Task: estimate the DFT-r2SCAN result for Ca2Ga2GeO7 (P21).
Answer: bandgap pressure coefficient α_P 32.8 meV/GPa, computed ∂E_g/∂(ln V) -3.08 eV, computed volume deformation potential of the minimum direct band gap -2.40 eV and bulk modulus 93.9 GPa